First-principles data

Within r2SCAN, an As atom with a dangling bond and two back bonds to Ga near the boundary between Al2O3 and As-terminated (001) GaAs (0.7 Å into the GaAs from interface 1, the upper As-terminated (001) face of GaAs against Al2O3, total charge 0, reaction: among the atoms of As-H + H2O, a step that breaks As-H and O-H and forms As-As, Al-O and H-H) (remark: one path at one site in one model; a more direct path may be much lower; only H's modes are counted; not checked against measurements) is found to have a ZPE correction to Ea,fwd with ordinary hydrogen (protium) of -0.156 eV, a zero-point energy of the transition state minus that of the reactant state, with deuterium of -0.110 eV, a zero-point energy correction to the reverse barrier for hydrogen of -0.019 eV, a ZPE correction to the reverse activation energy (D) of -0.013 eV, a zero-point energy contribution to ΔE of reaction, with hydrogen of -0.137 eV and a ZPE correction to the reaction energy (D) of -0.097 eV.
Within r2SCAN, a Ga dangling bond (backed by three N) near the interface of SiO2 on the polar faces of Al0.25Ga0.75N (0.6 Å into the Al0.25Ga0.75N from interface 1, the metal face, (0001), of Al0.25Ga0.75N against SiO2, total charge 0, reaction: among the atoms of Ga• + HF, a step that breaks F-H and forms Al-F and O-H) (remark: one path at one site in one model; a more direct path may be much lower; an end point may not be fully relaxed; a doubtful saddle; no saddle lies above both ends; more than one step, with one saddle converged; the path dips below its end; only H's modes are counted; not checked against measurements) is found to have a ZPE correction to Ea,fwd with ordinary hydrogen (protium) of 0.000 eV, a zero-point energy of the transition state minus that of the reactant state, with deuterium of 0.000 eV, a zero-point energy correction to the reverse barrier for hydrogen of -0.005 eV, a ZPE correction to the reverse activation energy (D) of -0.004 eV, a zero-point energy contribution to ΔE of reaction, with hydrogen of 0.005 eV and a ZPE correction to the reaction energy (D) of 0.004 eV.
an unbroken Si-O bond near the SiO2-on-Si(001) interface (0.7 Å into the amorphous SiO2 from interface 1, total charge 0, reaction: among the atoms of Si-O + HF, a step that breaks F-H and forms Si-F and O-H) was studied in r2SCAN (remark: one path at one site in one model; a more direct path may be much lower; the reactants have a lower arrangement; only H's modes are counted; not checked against measurements), where its ZPE correction to Ea,fwd with ordinary hydrogen (protium) equals -0.109 eV, its zero-point energy of the transition state minus that of the reactant state, with deuterium equals -0.077 eV, its zero-point energy correction to the reverse barrier for hydrogen equals -0.142 eV, its ZPE correction to the reverse activation energy (D) equals -0.101 eV, its zero-point energy contribution to ΔE of reaction, with hydrogen equals 0.034 eV and its ZPE correction to the reaction energy (D) equals 0.024 eV.
Within r2SCAN, a regular Hf-O bond near the interface of monoclinic HfO2(001) on amorphous SiO2 (0.3 Å into the monoclinic HfO2 from interface 1, total charge 0, reaction: Hf-O + H2S → Hf-SH + H-O) (remark: one path at one site in one model; only H's modes are counted; not checked against measurements) is found to have a ZPE correction to Ea,fwd with ordinary hydrogen (protium) of -0.102 eV, a zero-point energy of the transition state minus that of the reactant state, with deuterium of -0.072 eV, a zero-point energy correction to the reverse barrier for hydrogen of -0.165 eV, a ZPE correction to the reverse activation energy (D) of -0.117 eV, a zero-point energy contribution to ΔE of reaction, with hydrogen of 0.063 eV and a ZPE correction to the reaction energy (D) of 0.045 eV.
threefold-coordinated Si atom bonded to two Si and one O, close to the HfSiO4/Si(001) interface (0.6 Å into the Si from interface 2, the lower (001) face of Si against HfSiO4, total charge 0, reaction: Si-H + H2O → Si-OH + H2) was studied in r2SCAN (remark: one path at one site in one model; only H's modes are counted; not checked against measurements), where its ZPE correction to Ea,fwd with ordinary hydrogen (protium) equals -0.187 eV, its zero-point energy of the transition state minus that of the reactant state, with deuterium equals -0.132 eV, its zero-point energy correction to the reverse barrier for hydrogen equals -0.044 eV, its ZPE correction to the reverse activation energy (D) equals -0.031 eV, its zero-point energy contribution to ΔE of reaction, with hydrogen equals -0.143 eV and its ZPE correction to the reaction energy (D) equals -0.101 eV.
Within r2SCAN+rVV10, an O vacancy near the interface of amorphous Al2O3 on SnO(001) (7.6 Å into the SnO from interface 1, total charge 0, reaction: the O vacancy + H2 → 2 H on its cations) (remark: one path at one site in one model; only H's modes are counted, with one too many at the saddle; not checked against measurements) is found to have a ZPE correction to Ea,fwd with ordinary hydrogen (protium) of -0.028 eV, a zero-point energy of the transition state minus that of the reactant state, with deuterium of -0.020 eV, a zero-point energy correction to the reverse barrier for hydrogen of 0.059 eV, a ZPE correction to the reverse activation energy (D) of 0.042 eV, a zero-point energy contribution to ΔE of reaction, with hydrogen of -0.087 eV and a ZPE correction to the reaction energy (D) of -0.062 eV.
an O dangling bond (backed by two Hf) near the interface of amorphous HfO2 on monolayer MoS2 (1.2 Å into the amorphous HfO2 from interface 1, total charge 0, reaction: O-H → bare O + H on a nearby anion) was studied in r2SCAN+rVV10 (remark: one path at one site in one model; the products have a lower arrangement; only H's modes are counted; not checked against measurements), where its ZPE correction to Ea,fwd with ordinary hydrogen (protium) equals -0.132 eV, its zero-point energy of the transition state minus that of the reactant state, with deuterium equals -0.094 eV, its zero-point energy correction to the reverse barrier for hydrogen equals -0.143 eV, its ZPE correction to the reverse activation energy (D) equals -0.101 eV, its zero-point energy contribution to ΔE of reaction, with hydrogen equals 0.010 eV and its ZPE correction to the reaction energy (D) equals 0.007 eV.
an As dangling bond (backed by one As, one Ga and one In) near the interface of Al2O3 on As-terminated In0.5Ga0.5As(001) (1.3 Å into the In0.5Ga0.5As from interface 1, the upper As-terminated (001) face of In0.5Ga0.5As against Al2O3, total charge -1, reaction: As-H + H in a bond of the channel → bare As + H2) was studied in r2SCAN (remark: one path at one site in one model; an end point may not be fully relaxed; may include a change elsewhere in the stack; the path dips below its start; the reactants have a lower arrangement; the products have a lower arrangement; only H's modes are counted; not checked against measurements), where its ZPE correction to Ea,fwd with ordinary hydrogen (protium) equals -0.091 eV, its zero-point energy of the transition state minus that of the reactant state, with deuterium equals -0.064 eV, its zero-point energy correction to the reverse barrier for hydrogen equals -0.120 eV, its ZPE correction to the reverse activation energy (D) equals -0.085 eV, its zero-point energy contribution to ΔE of reaction, with hydrogen equals 0.029 eV and its ZPE correction to the reaction energy (D) equals 0.021 eV.
a near-interface O dangling bond back-bonded to two Al for amorphous Al2O3 on monolayer WSe2 (1.3 Å into the amorphous Al2O3 from interface 1, total charge 0, reaction: O-H + H′2 → O-H′ + HH′) was studied in r2SCAN+rVV10 (remark: one path at one site in one model; only H's modes are counted; not checked against measurements), where its ZPE correction to Ea,fwd with ordinary hydrogen (protium) equals -0.111 eV, its zero-point energy of the transition state minus that of the reactant state, with deuterium equals -0.079 eV, its zero-point energy correction to the reverse barrier for hydrogen equals -0.111 eV, its ZPE correction to the reverse activation energy (D) equals -0.078 eV, its zero-point energy contribution to ΔE of reaction, with hydrogen equals 0.000 eV and its ZPE correction to the reaction energy (D) equals 0.000 eV.
a gallium dangling bond back-bonded to three nitrogen atoms near the interface of SiO2 on polar GaN faces (0.7 Å into the GaN from interface 1, the Ga face, (0001), of GaN against SiO2, total charge 0, reaction: among the atoms of Ga-H + HF, a step that breaks Ga-O and F-H and forms Ga-F and H-H) was studied in r2SCAN (remark: one path at one site in one model; a more direct path may be much lower; the H2 is bound to the site; an end point may not be fully relaxed; the top is that of the reactants' approach, before the bond breaks; more than one step, with one saddle converged; the path dips below its end; only H's modes are counted, with one too many at the saddle; not checked against measurements), where its ZPE correction to Ea,fwd with ordinary hydrogen (protium) equals -0.021 eV, its zero-point energy of the transition state minus that of the reactant state, with deuterium equals -0.015 eV, its zero-point energy correction to the reverse barrier for hydrogen equals 0.057 eV, its ZPE correction to the reverse activation energy (D) equals 0.040 eV, its zero-point energy contribution to ΔE of reaction, with hydrogen equals -0.078 eV and its ZPE correction to the reaction energy (D) equals -0.055 eV.
Within r2SCAN, a normal Si-Si bond close to the SiO2/Si0.5Ge0.5(001) interface, with the Si0.5Ge0.5 relaxed (0.7 Å into the Si0.5Ge0.5 from interface 2, total charge 0, reaction: Si-Si + HF → Si-F + H-Si) (remark: one path at one site in one model; only H's modes are counted; not checked against measurements) is found to have a ZPE correction to Ea,fwd with ordinary hydrogen (protium) of -0.167 eV, a zero-point energy of the transition state minus that of the reactant state, with deuterium of -0.118 eV, a zero-point energy correction to the reverse barrier for hydrogen of -0.090 eV, a ZPE correction to the reverse activation energy (D) of -0.063 eV, a zero-point energy contribution to ΔE of reaction, with hydrogen of -0.077 eV and a ZPE correction to the reaction energy (D) of -0.054 eV.
a vacant N site close to the coherent, pseudomorphic Al0.5Ga0.5N/GaN(0001) interface (1.6 Å into the GaN from interface 1, the Ga face, (0001), of GaN against Al0.5Ga0.5N, total charge +2, reaction: H in the N vacancy → the vacancy + H on a nearby anion) was studied in r2SCAN (remark: one path at one site in one model; only H's modes are counted; not checked against measurements), where its ZPE correction to Ea,fwd with ordinary hydrogen (protium) equals 0.011 eV, its zero-point energy of the transition state minus that of the reactant state, with deuterium equals 0.008 eV, its zero-point energy correction to the reverse barrier for hydrogen equals -0.157 eV, its ZPE correction to the reverse activation energy (D) equals -0.111 eV, its zero-point energy contribution to ΔE of reaction, with hydrogen equals 0.168 eV and its ZPE correction to the reaction energy (D) equals 0.119 eV.
a near-interfacial V_O center in the SiO2 (amorphous)/β-Ga2O3(-201) stack (1.0 Å into the β-Ga2O3 from interface 1, total charge +2, reaction: H in the O vacancy + H on a nearby anion → the vacancy + H2) was studied in r2SCAN (remark: one path at one site in one model; only H's modes are counted; not checked against measurements), where its ZPE correction to Ea,fwd with ordinary hydrogen (protium) equals -0.134 eV, its zero-point energy of the transition state minus that of the reactant state, with deuterium equals -0.095 eV, its zero-point energy correction to the reverse barrier for hydrogen equals -0.007 eV, its ZPE correction to the reverse activation energy (D) equals -0.005 eV, its zero-point energy contribution to ΔE of reaction, with hydrogen equals -0.127 eV and its ZPE correction to the reaction energy (D) equals -0.090 eV.
an O dangling bond (backed by three Hf) near the interface of amorphous HfO2 on monolayer WS2 (1.8 Å into the amorphous HfO2 from interface 1, total charge 0, reaction: O-H → bare O + H on a nearby anion) was studied in r2SCAN+rVV10 (remark: one path at one site in one model; only H's modes are counted; not checked against measurements), where its ZPE correction to Ea,fwd with ordinary hydrogen (protium) equals -0.140 eV, its zero-point energy of the transition state minus that of the reactant state, with deuterium equals -0.099 eV, its zero-point energy correction to the reverse barrier for hydrogen equals -0.130 eV, its ZPE correction to the reverse activation energy (D) equals -0.092 eV, its zero-point energy contribution to ΔE of reaction, with hydrogen equals -0.010 eV and its ZPE correction to the reaction energy (D) equals -0.007 eV.